When the point defect Te_Si in c-silicon (charge 0, atom: Te with 4 Si at 2.64 to 2.68 Å, part of the defect) is calculated with PBEsol ΔSCF on r2SCAN geometries (remark: such values missed their lab check, which had only other elements; one k-point can split like atoms by about 0.3 eV; less sure, as charge may have moved towards the hole), the Te 3d core-level binding energy shift relative to substitutional Te on the Si site in charge state +2 is -1.09 eV.
When a random O atom in amorphous In-Zn mixed oxide with a molar In-to-Zn ratio of 1:3 (without defects) is calculated with r2SCAN with half a core hole (remark: such values missed their lab check; a learned potential made the glass), the mean E_onset at the O K edge (11 sites bonded to 1 In + 3 Zn, threshold 0.25 Mb, broadening 1 eV, calibrated to expt. ZnO peak) is 531.67 eV, the mean O K-edge absorption onset over the 6 sites bonded to 4 Zn (cross-section threshold 0.25 Mb, 1 eV broadening, calibrated to the measured ZnO peak) is 532.03 eV, the 32-site mean of the normalised first moment M1/M0 of the O K-edge XAS (528–548 eV integration window, 1 eV broadening, calibrated against the measured ZnO peak) is 538.66 eV, the min E_centroid across 32 sites for O K-edge XAS (528–548 eV, 1 eV broadening, calibrated on the measured ZnO peak) is 538.15 eV, the O K-edge XANES centroid energy (max. of 32 sites, range 528–548 eV, broadening 1 eV, calibrated to the expt. ZnO peak) is 539.35 eV and the O K-edge NEXAFS centroid variability between sites (1 SD, n = 32) is 0.25 eV.
We ran hybrid DFT (HSE06) on interstitial Ti in beta-Si3N4 (P63/m) (charge 0, spin 1, about Ci symmetry, nucleus: N with 3 Si at 1.73 to 1.74 Å, 3.29 Å from the atom with the most spin, mean of 2 alike) (remark: this charge is never the stable one) and found that its ¹⁴N HFC principal value Aii (lowest in magnitude) is 2.39 MHz, its intermediate-magnitude principal value of the ¹⁴N hyperfine tensor is 2.42 MHz, its largest-magnitude principal value of the ¹⁴N hyperfine tensor is 3.71 MHz and its core contribution to A_iso(¹⁴N) is -0.22 MHz.
When the point defect Al_i in anatase titanium dioxide (No. 141) is calculated with DD-RSH-CAM (remark: a lower state may be missing; this method missed its lab check), the transition level ε(3+/2+) measured from the VBM is 4.46 eV and the transition level ε(3+/2+) measured down from the CBM is 0.20 eV.
When a 6-atom Sn cluster on bare cubic TaN(100), distorted (unreacted with the surface) is calculated with DFT-PBEsol (remark: the same calculation in r2SCAN+rVV10 missed its lab check; a soft, vacancy-free slab, unlike the real crystal), the energy of the heaped or upright form less the flat-lying form is 0.14 eV.
When the reaction CNH2* → NH2* + C* on Si-terminated TiSi(210) (axes b < c < a) is calculated with RPBE//rev-vdW-DF2, the Ea from the adsorbed reactant is 1.69 eV.
We ran CCSD(T)//ωB97X-D3(BJ) on the gas-phase dissociative electron attachment e⁻ + furan → C4H3O⁻ (SMILES [c]1ccoc1) + H (remark: not checked against measurements) and found that its thermochemical onset at 0 K is 3.46 eV.
When AlMe3 adsorbed on bare Mo(110) (molecularly adsorbed at 0.89 per nm²) is calculated with r2SCAN+rVV10 (remark: at best metastable, as a reacted form is lower in r2SCAN+rVV10), the Φ(with adsorbate) − Φ(without adsorbate) is -0.70 eV.
When the reaction Si3H8(g) + H* → SiH3* + Si2H6(g) (exchange with a surface group; the molecule's Si atom gives one of its own H atoms to the leaving group, and takes the surface's) at a surface Si atom on H-covered Si0.5Ge0.5(001) 2×1 surface, epitaxially strained by −2.0% to match Si (periodic surface cell, 2.36 nm²) is calculated with transition-state theory on ωB97M-V//r2SCAN+rVV10 with a CCSD(T) cluster correction (remark: not checked against measurements; a higher saddle may lie on the way; one random arrangement of the alloy), the common logarithm of the barrier-crossing frequency per free site, in s⁻¹, from the gas at 1 Torr and 400 °C is -10.7, the common logarithm of the barrier-crossing frequency per free site, in s⁻¹, from the gas at 1 Torr and 600 °C is -7.9, the common logarithm of the barrier-crossing frequency per free site, in s⁻¹, from the gas at 1 Torr and 800 °C is -6.1, the common logarithm of the barrier-crossing frequency per free site, in s⁻¹, from the gas at 1 Torr and 1000 °C is -4.8, the log10[k(400 °C)/s⁻¹], starting from the adsorbed state is -2.8 and the log10[k(600 °C)/s⁻¹], starting from the adsorbed state is 0.8.
We ran CCSD(T)//ωB97X-D3(BJ) on neutral loss of OH on electron ionization of gaseous AlH(OH) (products: AlH⁺ + OH + 2 e⁻) (remark: not checked against measurements) and found that its thermochemical onset at 0 K is 12.30 eV.
When the point defect Sn_C in diamond (carbon) is calculated with hybrid DFT (HSE06), the shortest Sn–C bond length, q = +1 is 1.87 Å and the Sn off-site displacement, q = +1 is 0.01 Å.
We ran DD-PBE0 on HSE06 geometries on the point defect Ga_N in wurtzite gallium nitride (No. 186) (charge 0, spin 1, about C3v symmetry, nucleus: Ga with 4 Ga at 2.22 to 2.31 Å, part of the defect and with the most spin) (remark: the isotropic part lacks core polarization) and found that its Fermi contact term for ⁶⁹Ga is -96.5 MHz and its ⁶⁹Ga anisotropic hyperfine parameter b (A∥ = a + 2b) is -68.4 MHz.
We ran ωB97M-V//ωB97X-D3(BJ) on the reactant complex of the gas-phase reaction MoH2Cp2 + Si(OH)4 → MoH2(OSi(OH)3)Cp + CpH (singlet; second reactant: a molecular model of a silanol, in a model with no Si-H; surface modeled: silica) (remark: not checked against measurements) and found that its 298 K enthalpy referenced to the isolated reactants is -38.9 kJ mol⁻¹.
When a nearest-neighbor N_O–H_i pair in low quartz (silica) (charge -1, spin 1/2, about C1 symmetry, nucleus: O with 2 Si at 1.60 to 1.62 Å, 3.63 Å from the atom with the most spin) is calculated with DD-PBE0 on HSE06 geometries (remark: this charge is never the stable one), the isotropic part of the ¹⁷O hyperfine tensor is -10.0 MHz, the ¹⁷O dipolar hyperfine coupling T (A∥ = a_iso + 2T) is -0.42 MHz, the ¹⁷O CQ is -5.37 MHz and the atomic spin population (Voronoi partitioning) is 0.005 electrons.
When an O atom (bonded to 2 In, 1 Ga and 1 Zn; 3.73 Å from the defect) (the lower in shift of 2 such) at interstitial H (charge +1; as a hydroxyl; nearest metals Zn at 2.3 Å, Zn at 2.4 Å, In at 2.5 Å, Ga at 2.7 Å and Ga at 3.4 Å) in low-density non-crystalline InGaZnO4 (mass density 5.53 g/cm³) is calculated with DFT (r2SCAN) (remark: not checked against measurements; a learned potential made the glass; without the cell's charged background, about 0.2 eV higher per unit of positive charge; with the core hole its sign may differ), the O 1s BE shift (initial state only) vs. mean O BE of the defect-free film is 0.24 eV and the O 1s binding energy shift in the initial-state approximation, relative to the same atom without the defect is 0.08 eV.
We ran RPBE//rev-vdW-DF2 on MoNCl3* dissociation to MoNCl2* and Cl* on the Mo/N termination of β-Mo2N(001) (remark: this method puts whole depositions too far uphill) and found that its reaction energy with each species adsorbed separately is 0.12 eV.
We ran rev-vdW-DF2 on an adlayer of NH2 on Si-terminated hexagonal MoSi2(10-11) (1.07 nm² cell) (remark: the surface itself rearranges) and found that its eΦ at an adsorbate coverage of 12.2 per nm² is 2.10 eV, its average Bader charge per adsorbate at a coverage of 12.2 nm⁻² is -0.78 e, its eΦ at an adsorbate coverage of 13.1 per nm² is 2.60 eV and its average Bader charge per adsorbate at a coverage of 13.1 nm⁻² is -0.76 e.
We ran DFT (LDA) on polar orthorhombic (Pca21) HfO2 with Sc on 12.5% of the cation sites and F on 6.25% of the anion sites (stress-free, one quasi-random Hf28Sc4O60F4 cell, uniform polarization reversal with oxygen crossing the cation planes, through Pbcm) (remark: the same calculation in r2SCAN+rVV10 missed its lab check; real films switch at far lower fields) and found that its intrinsic coercive field from max. dE/dP along the path, forward switching is 17.1 MV/cm and its backward intrinsic coercive field (maximum-slope estimate from the switching path) is 17.3 MV/cm.
When a Si dangling bond (Si_3≡Si•) with added Cl near the Al2O3/Si(001) interface (d = 0.9 Å into Si, interface 1: upper Si(001)/Al2O3) is calculated with TASK (remark: one site in one model; one charge is only metastable; a lower structure may be missing; the passivant also bonds to other atoms; the passivant doesn't stay bonded at the defect; the defect moves or rebonds away from this site; the same calculation in HSE06 missed its lab check), the 0/-2 trap level above the silicon valence band edge is 1.08 eV.
We ran RPBE on PBEsol geometries on Ir_W at the 1/2⟨111⟩ edge dislocation in tungsten (W) (No. 229) (1/2⟨111⟩(110) slip system, dislocation line along ⟨112⟩, one defect every 7.7 Å along the dislocation) (remark: the same calculation in r2SCAN missed its lab check) and found that its binding energy to the dislocation (positive = attractive) is 1.46 eV.
When migration of the nickel interstitial in A-type lanthanum oxide (path: the lowest for long-range travel within one plane, charge 0) is calculated with DFT-PBEsol (remark: not checked against measurements), the activation energy for migration is 0.61 eV, the migration volume (positive if pressure raises the barrier) is -3.0 Å3, the rate of change of the diffusion barrier with equibiaxial tensile strain in the (001) plane is 152 meV/%, the minimum strain derivative of the migration barrier over orientations, uniaxial stress along [100] (tensile strain positive) is 4 meV/% and the largest (most positive) strain coefficient of the migration energy among orientations, under uniaxial tension along [100] is 62 meV/%.
When an O atom (bonded to 4 In; 2.72 Å from the defect) at an O vacancy (charge 0; the missing O was bonded to 4 In; nearest metals In at 1.9 Å, In at 2.1 Å, In at 2.3 Å, In at 2.3 Å and In at 3.4 Å) in amorphous In-Ga-Zn-O (In:Ga:Zn = 10:1:1) is calculated with LAK on r2SCAN geometries (remark: such values missed their lab check; a learned potential made the glass), the ¹⁷O quadrupolar coupling constant C_Q is -1.94 MHz.
We ran PBEsol + transition-state theory with r2SCAN vibrations on calcium monosilicide (CaSi) (No. 63) (no deviation from stoichiometry) (remark: the same calculation in r2SCAN missed its lab check on diffusion in compounds; a lower path may exist) and found that its local Arrhenius slope −kB ∂ln D/∂(1/T) at 300 °C for net-transport, non-tracer D of whole formula units along b is 2.78 eV, its base-10 logarithm of the formula-unit diffusion coefficient for net, non-tracer transport along [010], in cm²/s, at 100 °C is -37.9, its base-10 logarithm of the formula-unit diffusion coefficient for net, non-tracer transport along [010], in cm²/s, at 300 °C is -24.8 and its base-10 logarithm of the formula-unit diffusion coefficient for net, non-tracer transport along [010], in cm²/s, at 400 °C is -21.2.
We ran r2SCAN ΔSCF on r2SCAN+rVV10 geometries on a Br atom (in Br3Hf; bonded to Hf; accepting an H bond from O; Br-Hf 2.61 Å) of the adsorbed product of the step O-H* + HfBr4 → O-HfBr3* + HBr on hydroxylated α-Al2O3(0001), with 15.3 bridging OH per nm² (coverage 0.73 per nm²) (remark: its lab check passed, but had no case like this; the product may have lower forms) and found that its Br 3d5/2 binding energy (referenced to the vacuum level of the adsorbate-free surface, calibrated to one measured line) is 72.69 eV.
We ran DFT (r2SCAN) on a Ga atom (bonded to 4 O at 1.82 to 1.87 Å) in amorphous In-Ga-Zn oxide (In:Ga:Zn = 2:2:1) (defect-free, quenched sample 7) (remark: such values missed their lab check; a learned potential made the glass; the sign means little, as η is near 1) and found that its ⁷¹Ga QCC (C_Q) is 9.6 MHz and its quadrupolar asymmetry is 0.95.
We ran hybrid DFT (HSE06) on an O vacancy near the interface of monoclinic HfO2(001) on amorphous SiO2 (5.9 Å into the monoclinic HfO2 from interface 2, at a site bonded to 3 Hf) (remark: one site in one model; this method missed its lab check) and found that its Fermi-contact term A_iso for Hf-177, atom of highest spin density, q = -1 is 56.3 MHz.
We ran rev-vdW-DF2//r2SCAN+rVV10 on the reaction C3H8(g) → CH(CH3)2* + H* (dissociative adsorption; CH(CH3)2 goes to the Al rest atom and H to the Al adatom) at an adatom and the nearest rest atom (bare Al and bare Al) on clean AlN(0001) with a 2×2 Al-adatom reconstruction (periodic surface cell, 1.00 nm²) (remark: r2SCAN+rVV10 missed its lab check on barriers) and found that its energy barrier measured from the adsorbed state is 1.01 eV, its transition-state energy relative to the separated reactants is 0.76 eV, its reverse activation barrier Ea(rev) is 1.24 eV and its overall barrier height, largest energy difference between any state and a later, higher one is 1.01 eV.
When the Σ25 (430)[001] symmetric tilt grain boundary in diamond-cubic Ge is calculated with DFT (r2SCAN) (remark: not checked against measurements; may depend on the cell's size), the EGB is 0.546 J m⁻² and the excess volume per unit area is 0.03 Å.
We ran r2SCAN+rVV10//rev-vdW-DF2 on the CH2C(C)CH* + O* → CH2C(C)C* + OH* step on the (10-15) surface of Ru (remark: the same calculation in rev-vdW-DF2 missed its lab check) and found that its activation energy Ea (reference: reactants adsorbed separately) is 1.58 eV.
We ran DFT (LDA) on wurtzite Zn0.67Mg0.33O with Li on 4.17% of the cation sites and compensating vacancies on 2.08% of the O sites (stress-free, one quasi-random Zn30Mg16Li2O47 cell) (remark: not checked against measurements) and found that its kt^2 is 13.8 %.
We ran PBEsol on HSE06 geometries on Al on Hf's site in monoclinic HfO2 (P21/c) (charge 0, spin 1/2, about C1 symmetry, nucleus: O with 1 Al at 2.10 Å and 2 Hf at 2.29 Å, with the most spin) (remark: a lower, rearranged state exists) and found that its isotropic part of the ¹⁷O hyperfine tensor is -23.9 MHz, its ¹⁷O dipolar hyperfine coupling T (A∥ = a_iso + 2T) is -87.3 MHz, its ¹⁷O CQ is -8.70 MHz and its atomic spin population (Voronoi partitioning) is 0.603 electrons.
When the reaction H2* → 2 H* on Al-terminated RuAl(100) precovered with 14.9 F per nm² (1.07 nm² cell) is calculated with harmonic transition-state theory on rev-vdW-DF2 (remark: this method missed its lab check on clean surfaces' barriers; the surface itself rearranges), the log10 of the forward rate coefficient in s⁻¹ at 200 °C is -6.4, the log10 of the forward rate coefficient in s⁻¹ at 300 °C is -3.7, the log10 of the forward rate coefficient in s⁻¹ at 400 °C is -1.7, the common logarithm of the rate constant of the back reaction in s⁻¹ per site, at 300 °C and unit coverages is -7.0 and the log10 γ (reaction probability per gas-phase collision with the surface, no blocking by the layer, 300 °C) is -15.6.